Relaxed structures from a DFT study of Fe on In's site at the P core of the 30° Shockley partial in InP (F-43m)

They can include metastable forms and reference structures, such as a clean host or a free molecule. Learned potentials proposed many of the starting structures, and made any amorphous part.

The defect in the dipole's cell (FeIn287P288, net moment 5 μB), relaxed in r2SCAN:
576
Lattice="22.3452 -20.4671 0.9988 21.172 20.4671 -0.9253 0 0 16.707" pbc="T T T"
P 13.008 9.789 -0.407
In 27.549 7.219 -0.256
P 27.515 9.777 -0.255
In 15.437 10.632 -0.276
In 29.909 10.645 -0.341
P 17.894 6.387 -0.229
P 25.142 6.373 -0.196
In 20.314 7.227 -0.193
P 20.288 9.783 -0.207
In 22.702 10.63 -0.202
P 15.471 13.193 -0.249
P 22.707 13.187 -0.162
In 17.895 14.043 -0.171
In 25.113 14.038 -0.198
In 25.216 3.817 -0.137
P 17.973 16.601 -0.076
P 25.161 16.592 -0.12
In 20.398 17.469 -0.055
In 15.845 0.44 0.025
In 22.935 0.412 0.021
P 13.506 -0.483 0.123
In 27.995 -2.981 0.233
P 11.111 -3.994 0.344
In 13.488 -3.04 0.257
P 30.53 -7.229 0.39
P 32.978 -3.74 0.368
In 11.164 -6.526 0.47
In 32.951 -6.32 0.483
P 8.738 -7.281 0.625
In 6.386 -3.012 0.718
In 35.42 -2.926 0.85
P 6.405 -0.45 0.865
In 4.071 0.465 0.989
P 42.967 -0.439 1.102
In 40.572 0.425 1.169
P 4.416 2.999 1.245
P 35.621 -0.393 1.281
In 6.871 3.819 1.304
P 6.927 6.379 1.418
In 35.926 3.889 1.52
P 9.974 -0.662 1.621
P 35.967 6.442 1.56
In 9.362 7.204 1.615
P 11.893 2.92 1.719
P 33.521 3.128 1.69
In 31.145 7.288 1.703
P 31.128 9.835 1.732
In 11.797 10.673 1.663
In 14.302 3.826 1.844
P 14.245 6.383 1.762
P 28.762 6.386 1.827
P 16.657 9.787 1.823
In 26.311 10.623 1.841
In 28.825 3.825 1.887
P 21.522 6.374 1.903
In 16.67 7.229 1.85
In 23.935 7.22 1.893
P 23.903 9.777 1.884
In 19.077 10.634 1.88
P 19.098 13.192 1.92
P 26.304 13.179 1.879
In 21.513 14.046 1.936
P 31.264 -0.454 1.978
P 19.178 2.973 1.951
P 26.425 2.968 1.956
In 21.593 3.819 1.967
P 21.583 16.604 2.027
In 23.998 17.469 1.997
P 24.171 -0.443 2.106
In 12.236 0.406 2.129
In 19.335 0.423 2.129
In 26.573 0.413 2.069
P 16.931 -0.428 2.177
P 19.532 -17.482 2.299
In 21.939 -16.619 2.251
P 22.007 -14.061 2.336
In 24.422 -13.211 2.341
In 21.992 -6.393 2.337
P 21.921 -3.838 2.259
In 17.068 -2.982 2.281
In 24.336 -2.994 2.267
In 33.509 0.661 2.333
In 17.199 -13.192 2.398
P 24.445 -10.652 2.371
P 17.2 -10.637 2.427
In 19.608 -9.793 2.375
In 26.867 -9.809 2.416
P 19.58 -7.237 2.356
P 26.856 -7.249 2.383
In 14.744 -6.401 2.442
P 14.662 -3.845 2.379
P 29.232 -3.839 2.355
In 31.653 -2.951 2.393
In 29.279 -6.396 2.459
In 9.954 -3.12 2.457
P 31.73 -10.687 2.56
In 12.365 -9.801 2.558
P 12.341 -7.242 2.596
P 34.166 -7.218 2.599
In 7.531 -6.442 2.722
In 36.601 -6.398 2.827
P 7.556 -3.892 2.78
In 7.831 0.42 2.799
P 36.664 -3.839 2.92
In 39.111 -3.007 3.019
P 2.985 -0.439 3.1
P 39.373 -0.457 3.239
In 0.594 0.434 3.162
In 36.981 0.377 3.351
P 8.141 2.921 3.38
P 37.098 2.963 3.573
In 10.595 3.725 3.747
P 10.587 6.309 3.727
In 34.769 7.279 3.662
In 32.379 3.987 3.805
P 32.343 6.516 3.795
In 13.003 7.215 3.833
P 13.008 9.788 3.771
In 29.923 10.654 3.834
In 27.555 7.233 3.917
P 27.522 9.789 3.92
In 15.434 10.639 3.902
P 15.46 13.202 3.929
P 15.524 2.97 3.97
P 30.034 2.967 3.963
In 17.951 3.817 4.026
In 25.215 3.819 4.036
P 17.887 6.374 3.951
P 25.149 6.376 3.978
In 20.307 7.221 3.986
P 20.287 9.78 3.97
In 22.701 10.632 3.976
P 22.717 13.192 4.015
In 17.886 14.043 4.011
In 25.126 14.049 3.982
In 30.121 0.387 4.105
P 22.811 2.967 4.062
P 17.954 16.601 4.113
P 25.196 16.611 4.065
In 20.377 17.464 4.126
P 27.73 -0.453 4.195
P 20.573 -0.439 4.202
In 15.649 0.424 4.231
In 22.969 0.415 4.185
P 23.136 -17.475 4.336
In 25.557 -16.614 4.34
In 20.702 -2.991 4.338
In 18.318 -16.627 4.397
P 25.632 -14.057 4.433
In 20.796 -13.209 4.43
P 23.205 -7.243 4.434
In 18.37 -6.393 4.445
P 18.294 -3.838 4.365
P 25.559 -3.848 4.376
In 27.98 -2.995 4.417
P 13.209 -0.437 4.361
P 18.388 -14.064 4.474
In 28.058 -13.214 4.498
P 28.094 -10.65 4.515
P 20.811 -10.648 4.463
In 15.996 -9.796 4.524
In 23.226 -9.801 4.456
P 15.966 -7.243 4.515
In 25.626 -6.403 4.46
P 32.993 -3.728 4.542
In 13.462 -2.989 4.468
P 13.592 -10.641 4.616
In 30.521 -9.796 4.628
P 30.535 -7.223 4.566
In 11.109 -6.362 4.677
In 32.956 -6.312 4.658
P 11.048 -3.774 4.68
P 8.73 -7.26 4.801
In 6.438 -3 4.912
In 35.462 -2.968 5.021
P 6.745 -0.441 4.998
In 4.3 0.427 5.137
In 33.595 0.655 5.132
P 42.889 -0.443 5.292
In 40.498 0.428 5.372
P 4.449 2.982 5.413
P 35.842 -0.469 5.484
In 6.888 3.815 5.463
P 6.936 6.377 5.583
In 35.951 3.902 5.677
P 35.972 6.454 5.741
In 9.367 7.207 5.785
In 11.798 10.677 5.839
P 11.841 2.886 5.926
P 33.565 3.106 5.863
P 14.23 6.361 5.944
In 31.137 7.296 5.902
P 31.126 9.839 5.915
In 14.273 3.796 6.032
In 28.812 3.828 6.03
P 28.755 6.388 6
In 16.658 7.218 6.026
P 16.651 9.779 5.997
In 26.31 10.617 6.018
P 19.188 2.975 6.126
P 26.415 2.967 6.13
In 21.601 3.819 6.143
P 21.526 6.374 6.078
In 23.938 7.218 6.067
P 23.902 9.774 6.06
In 19.073 10.627 6.056
P 19.098 13.186 6.093
P 26.299 13.172 6.062
In 21.513 14.044 6.109
P 31.469 -0.381 6.18
P 21.582 16.602 6.197
In 23.992 17.478 6.164
P 16.961 -0.437 6.276
P 24.142 -0.448 6.299
In 19.357 0.424 6.264
In 26.534 0.413 6.27
In 21.925 -16.616 6.429
P 21.911 -3.839 6.443
In 24.328 -2.998 6.448
P 19.516 -17.48 6.475
P 22.002 -14.058 6.512
In 24.416 -13.2 6.518
P 24.447 -10.643 6.547
P 19.574 -7.234 6.54
In 21.988 -6.394 6.518
P 14.699 -3.855 6.529
P 29.259 -3.816 6.528
In 17.092 -2.989 6.45
In 17.204 -13.186 6.575
P 17.198 -10.631 6.611
In 19.607 -9.791 6.556
In 26.87 -9.799 6.594
P 26.867 -7.238 6.559
In 14.753 -6.41 6.605
In 29.291 -6.379 6.634
In 31.682 -2.906 6.568
In 12.099 0.4 6.562
P 31.732 -10.685 6.734
In 12.371 -9.822 6.706
P 12.355 -7.273 6.706
P 34.165 -7.216 6.776
In 7.526 -6.455 6.911
In 9.926 -3.107 6.927
In 36.6 -6.4 7.018
P 7.529 -3.908 7.003
P 36.655 -3.842 7.128
In 39.096 -2.992 7.21
P 3.012 -0.427 7.191
In 7.686 0.445 7.233
In 0.615 0.436 7.279
P 39.315 -0.439 7.462
In 36.922 0.456 7.605
P 8.093 2.964 7.581
P 9.933 -0.634 7.75
P 37.1 3.012 7.76
In 34.757 7.289 7.845
In 10.562 3.747 7.942
P 10.577 6.325 7.906
P 13.009 9.792 7.947
In 32.364 3.904 7.954
P 32.351 6.459 7.963
In 12.998 7.22 8.01
In 29.907 10.641 8.015
P 15.554 2.976 8.142
P 29.998 3.001 8.129
P 17.895 6.389 8.126
In 27.548 7.216 8.098
P 20.286 9.783 8.148
P 27.513 9.773 8.099
In 15.438 10.633 8.079
P 15.472 13.195 8.106
In 30.176 0.452 8.21
P 22.809 2.965 8.243
In 17.967 3.837 8.197
In 25.216 3.816 8.218
P 25.141 6.371 8.158
In 20.315 7.227 8.161
In 22.7 10.628 8.152
P 22.703 13.185 8.194
In 17.896 14.044 8.184
In 25.109 14.034 8.16
P 25.142 16.59 8.246
P 27.782 -0.436 8.342
P 17.978 16.602 8.281
In 20.404 17.469 8.307
P 20.529 -0.434 8.389
In 15.856 0.442 8.384
In 22.935 0.411 8.374
P 23.141 -17.475 8.502
In 25.563 -16.615 8.5
P 25.572 -3.84 8.548
In 20.691 -2.986 8.522
P 13.52 -0.481 8.489
In 18.332 -16.618 8.582
P 25.634 -14.058 8.599
In 20.8 -13.205 8.609
P 20.817 -10.646 8.638
In 23.231 -9.798 8.634
P 23.213 -7.241 8.609
In 18.357 -6.388 8.628
In 25.633 -6.397 8.635
P 18.28 -3.831 8.559
In 13.544 -3.037 8.648
In 27.993 -2.981 8.585
P 18.393 -14.057 8.653
In 28.063 -13.223 8.667
P 28.094 -10.657 8.69
In 15.98 -9.792 8.706
P 15.948 -7.234 8.702
P 30.531 -7.228 8.744
P 32.978 -3.74 8.721
P 13.567 -10.618 8.809
In 30.52 -9.801 8.804
In 11.176 -6.564 8.85
In 32.951 -6.319 8.836
P 11.222 -4.048 8.871
P 8.738 -7.285 8.978
In 6.359 -3.005 9.102
In 35.421 -2.925 9.202
P 6.399 -0.442 9.23
In 4.065 0.468 9.351
P 42.969 -0.439 9.457
In 40.573 0.425 9.523
P 35.622 -0.393 9.634
P 4.41 3.003 9.601
In 6.861 3.832 9.66
P 6.924 6.389 9.775
In 35.926 3.888 9.872
P 35.968 6.441 9.913
P 9.98 -0.648 9.994
P 33.521 3.128 10.043
In 9.362 7.206 9.971
In 11.797 10.674 10.018
P 11.892 2.924 10.071
P 14.246 6.385 10.116
In 31.145 7.289 10.058
P 31.129 9.837 10.089
In 14.302 3.828 10.197
In 28.825 3.826 10.242
P 28.762 6.387 10.182
In 16.671 7.23 10.204
In 23.936 7.222 10.247
P 16.658 9.788 10.178
P 23.905 9.779 10.238
In 19.079 10.635 10.236
In 26.313 10.626 10.194
P 26.309 13.182 10.232
P 31.263 -0.453 10.331
P 19.18 2.974 10.306
P 26.426 2.969 10.31
In 21.594 3.82 10.321
P 21.524 6.376 10.257
P 19.1 13.193 10.276
In 21.515 14.047 10.294
In 26.573 0.414 10.423
P 21.592 16.605 10.392
In 24.01 17.468 10.372
P 16.941 -0.428 10.534
P 24.172 -0.443 10.46
In 12.243 0.413 10.492
In 19.342 0.425 10.484
In 21.939 -16.619 10.605
P 21.923 -3.838 10.613
In 24.338 -2.994 10.62
P 19.533 -17.482 10.652
P 22.007 -14.061 10.689
In 24.423 -13.211 10.695
P 24.445 -10.652 10.724
In 19.608 -9.793 10.728
P 19.581 -7.237 10.709
P 26.856 -7.25 10.737
In 21.993 -6.393 10.69
P 29.231 -3.839 10.707
In 17.084 -2.982 10.656
In 31.653 -2.951 10.745
In 33.509 0.66 10.685
In 17.199 -13.192 10.751
P 17.2 -10.637 10.779
In 26.867 -9.809 10.77
In 14.743 -6.402 10.803
In 29.279 -6.396 10.812
P 14.686 -3.846 10.773
P 31.73 -10.685 10.914
In 12.368 -9.801 10.932
In 9.984 -3.108 10.887
P 12.342 -7.246 10.988
P 34.166 -7.217 10.953
In 7.537 -6.437 11.075
P 7.573 -3.887 11.139
In 36.601 -6.397 11.181
In 7.835 0.425 11.159
P 36.664 -3.838 11.273
In 39.111 -3.007 11.373
P 2.983 -0.438 11.461
In 0.592 0.434 11.519
P 39.373 -0.458 11.592
In 36.981 0.376 11.704
P 8.137 2.926 11.73
P 37.099 2.961 11.925
In 34.772 7.272 12.019
In 10.592 3.721 12.102
P 10.586 6.306 12.081
P 32.344 6.515 12.149
P 13.008 9.786 12.126
In 32.379 3.986 12.159
In 13.002 7.213 12.187
In 29.927 10.666 12.189
P 15.522 2.966 12.322
P 30.035 2.967 12.317
P 17.888 6.374 12.304
P 25.152 6.381 12.332
In 20.308 7.223 12.34
In 27.557 7.239 12.272
P 20.291 9.782 12.324
P 27.528 9.797 12.274
In 15.433 10.638 12.256
In 22.706 10.635 12.33
P 15.459 13.201 12.283
In 25.137 14.055 12.338
P 22.814 2.97 12.416
In 17.95 3.816 12.379
In 25.217 3.823 12.391
P 22.727 13.196 12.37
In 17.885 14.043 12.365
P 25.241 16.616 12.433
P 27.73 -0.452 12.549
In 22.973 0.418 12.54
In 30.121 0.387 12.459
P 17.952 16.601 12.468
In 20.374 17.464 12.482
P 20.578 -0.438 12.558
In 15.653 0.42 12.585
P 23.135 -17.475 12.692
In 18.319 -16.628 12.75
In 25.556 -16.613 12.698
P 18.311 -3.841 12.731
P 25.561 -3.848 12.729
In 20.714 -2.99 12.696
P 13.214 -0.444 12.713
P 18.389 -14.064 12.827
P 25.631 -14.056 12.789
In 20.797 -13.209 12.783
P 20.812 -10.649 12.815
In 23.227 -9.801 12.809
P 23.206 -7.243 12.787
In 18.375 -6.395 12.801
In 25.627 -6.403 12.814
In 13.421 -3.001 12.838
In 27.982 -2.995 12.771
In 28.058 -13.215 12.858
P 28.093 -10.651 12.871
In 16 -9.798 12.88
P 15.972 -7.247 12.871
P 30.534 -7.223 12.92
P 32.992 -3.729 12.895
P 13.599 -10.65 12.979
In 30.52 -9.796 12.982
In 32.955 -6.312 13.012
In 11.102 -6.303 13.054
P 8.736 -7.247 13.157
P 10.977 -3.7 13.19
In 6.502 -3.006 13.297
In 35.46 -2.968 13.374
P 6.747 -0.441 13.353
In 4.303 0.425 13.495
In 33.595 0.653 13.484
P 42.886 -0.443 13.647
In 40.495 0.429 13.726
P 35.842 -0.47 13.837
P 4.452 2.98 13.768
In 6.894 3.802 13.824
P 6.938 6.368 13.942
In 35.952 3.897 14.031
P 35.976 6.447 14.095
In 9.366 7.205 14.139
P 33.565 3.105 14.216
In 11.797 10.675 14.192
P 11.829 2.857 14.279
P 14.226 6.348 14.297
In 31.139 7.298 14.255
P 31.127 9.842 14.268
In 14.261 3.779 14.385
In 28.813 3.83 14.383
P 21.53 6.379 14.432
P 28.756 6.391 14.354
In 16.653 7.211 14.379
In 23.943 7.228 14.42
P 16.65 9.774 14.35
P 23.915 9.786 14.414
In 19.072 10.625 14.409
In 26.324 10.638 14.371
P 19.099 13.185 14.446
P 26.326 13.199 14.416
P 31.47 -0.382 14.534
P 19.189 2.976 14.479
P 26.416 2.969 14.483
In 21.602 3.823 14.496
In 21.514 14.044 14.461
P 21.587 16.602 14.548
In 23.999 17.475 14.513
P 16.963 -0.437 14.63
In 19.358 0.425 14.619
In 26.536 0.414 14.624
P 24.145 -0.447 14.653
P 19.515 -17.479 14.83
In 21.925 -16.616 14.784
P 21.919 -3.839 14.8
In 17.089 -2.989 14.803
In 24.333 -2.997 14.803
P 22.001 -14.057 14.867
In 17.206 -13.189 14.929
In 24.415 -13.2 14.873
P 24.447 -10.642 14.901
In 19.61 -9.793 14.91
In 26.87 -9.799 14.95
P 19.579 -7.237 14.895
P 26.866 -7.238 14.914
In 21.991 -6.395 14.872
P 14.696 -3.859 14.879
P 29.259 -3.816 14.882
In 31.682 -2.906 14.922
In 12.061 0.353 14.9
P 17.202 -10.635 14.965
In 14.755 -6.412 14.957
In 29.291 -6.379 14.988
P 31.731 -10.687 15.088
In 12.371 -9.817 15.058
P 12.356 -7.268 15.055
P 34.163 -7.218 15.129
In 7.556 -6.407 15.266
Fe 9.928 -3.079 15.273
In 36.598 -6.4 15.371
P 7.717 -3.847 15.374
P 36.651 -3.843 15.481
P 3.009 -0.429 15.543
In 39.091 -2.992 15.562
In 0.613 0.436 15.633
In 7.725 0.412 15.58
P 39.313 -0.44 15.816
P 8.111 2.937 15.936
In 36.92 0.455 15.959
P 9.926 -0.805 16.085
P 37.1 3.011 16.116
In 34.759 7.285 16.195
In 10.57 3.743 16.295
In 32.365 3.903 16.307
P 10.579 6.321 16.258
P 32.352 6.458 16.315
In 12.999 7.217 16.362
P 15.551 2.974 16.494
P 29.998 3 16.482
In 17.965 3.835 16.549
In 30.177 0.452 16.564
P 22.809 2.966 16.596
P 20.529 -0.433 16.744
P 27.783 -0.436 16.696
P 23.142 -17.475 16.856
In 18.331 -16.618 16.937
In 25.566 -16.616 16.854
P 18.282 -3.833 16.907
P 25.574 -3.839 16.904
In 20.692 -2.986 16.874
P 18.393 -14.058 17.008
P 25.634 -14.059 16.953
In 20.8 -13.205 16.964
In 28.064 -13.226 17.022
P 28.094 -10.66 17.044
P 20.818 -10.646 16.993
In 23.232 -9.798 16.989
P 23.214 -7.241 16.964
In 18.36 -6.39 16.979
In 25.633 -6.396 16.99
In 15.984 -9.794 17.058
P 15.952 -7.237 17.053
P 13.572 -10.624 17.154
In 30.519 -9.802 17.157
